Calculated properties

## a-InGaO (In:Ga = 2:1), O atom (bonded to 3 In at 2.05 to 2.18 Å), defect-free, quenched sample 6
r2SCAN meta-GGA results
remark: such values missed their lab check; a learned potential made the glass
quadrupole coupling C_Q of ¹⁷O: 5.24 MHz
field-gradient asymmetry η: 0.63

## amorphous form of Ga₂O₃, O atom (bonded to 3 Ga at 1.84 to 1.94 Å) (the 2nd highest in coupling of 3 such), defect-free, quenched sample 5
r2SCAN meta-GGA results
remark: such values missed their lab check; a learned potential made the glass
quadrupole coupling C_Q of ¹⁷O: 4.19 MHz
field-gradient asymmetry η: 0.63

## a-In–Ga–Zn–O with cation ratio In:Ga:Zn = 1:3:2, O atom (bonded to 1 Ga and 2 Zn at 1.80 to 1.99 Å), defect-free, quenched sample 8
HSE06 on r²SCAN geometries results
remark: such values missed their lab check; a learned potential made the glass
quadrupole coupling C_Q of ¹⁷O: 3.86 MHz

## a-GaZnO (Ga:Zn = 1:1), O atom (bonded to 2 Ga and 1 Zn at 1.84 to 2.00 Å), defect-free, quenched sample 5
HSE06 on r²SCAN geometries results
remark: such values missed their lab check; a learned potential made the glass
quadrupole coupling C_Q of ¹⁷O: 4.50 MHz

## a-GaZnO (Ga:Zn = 5:1), O atom (bonded to 3 Ga; 3.53 Å from the defect) at interstitial H (charge +1; as a hydroxyl; nearest metals Ga at 2.3 Å, Ga at 2.4 Å, Ga at 2.7 Å, Ga at 2.9 Å and Ga at 3.1 Å)
r2SCAN meta-GGA results
remark: such values missed their lab check; a learned potential made the glass
quadrupole coupling C_Q of ¹⁷O: 5.16 MHz
field-gradient asymmetry η: 0.73

## amorphous Ga-Zn oxide (Ga:Zn = 2:1), O atom (bonded to 3 Ga at 1.82 to 1.97 Å), defect-free, quenched sample 8
r2SCAN meta-GGA results
remark: such values missed their lab check; a learned potential made the glass
quadrupole coupling C_Q of ¹⁷O: 6.07 MHz
field-gradient asymmetry η: 0.30

## amorphous In-Ga-Zn oxide (In:Ga:Zn = 2:3:1), O atom (bonded to 2 Ga and 2 Zn at 1.91 to 2.13 Å), defect-free, quenched sample 8
r2SCAN meta-GGA results
remark: such values missed their lab check; a learned potential made the glass
quadrupole coupling C_Q of ¹⁷O: 3.63 MHz
field-gradient asymmetry η: 0.79

## a-In–Ga–Zn–O with cation ratio In:Ga:Zn = 2:1:2, O atom (bonded to 1 In, 1 Ga and 2 Zn at 1.87 to 2.26 Å), defect-free, quenched sample 7
HSE06 on r²SCAN geometries results
remark: such values missed their lab check; a learned potential made the glass
quadrupole coupling C_Q of ¹⁷O: 1.79 MHz

## a-InZnO (In:Zn = 2:1), O atom (bonded to 2 In and 1 Zn; 2.98 Å from the defect) at an O vacancy holding one H (charge -1; as H on metal; the missing O was bonded to 3 In; nearest metals In at 1.7 Å, In at 2.3 Å, In at 2.5 Å, In at 3.0 Å and In at 3.0 Å)
r2SCAN meta-GGA results
remark: such values missed their lab check; a learned potential made the glass; the structure isn't a minimum in HSE06; it may ionize in a larger cell; metals trap two of the electrons, and in HSE06 such forms are almost never as stable as charge +1
quadrupole coupling C_Q of ¹⁷O: 4.54 MHz
field-gradient asymmetry η: 0.73

## amorphous Ga-Zn oxide (Ga:Zn = 1:2), O atom (bonded to 1 Ga and 3 Zn; 2.88 Å from the defect) at an O vacancy holding one H (charge -1; as H on metal; the missing O was bonded to 1 Ga and 3 Zn; nearest metals Ga at 1.8 Å, Zn at 2.1 Å, Zn at 2.2 Å, Zn at 2.8 Å and Zn at 3.2 Å)
HSE06 on r²SCAN geometries results
remark: such values missed their lab check; a learned potential made the glass; metals trap two of the electrons, and in HSE06 such forms are almost never as stable as charge +1
quadrupole coupling C_Q of ¹⁷O: -2.55 MHz

## a-InGaO (In:Ga = 1:5), O atom (bonded to 1 In and 2 Ga at 1.82 to 2.21 Å) (the 3rd highest in coupling of 3 such), defect-free, quenched sample 6
r2SCAN meta-GGA results
remark: such values missed their lab check; a learned potential made the glass
quadrupole coupling C_Q of ¹⁷O: 4.28 MHz
field-gradient asymmetry η: 0.85

## a-InGaO (In:Ga = 1:2), O atom (bonded to 1 In and 2 Ga at 1.83 to 2.08 Å), defect-free, quenched sample 6
r2SCAN meta-GGA results
remark: such values missed their lab check; a learned potential made the glass
quadrupole coupling C_Q of ¹⁷O: 5.75 MHz
field-gradient asymmetry η: 0.49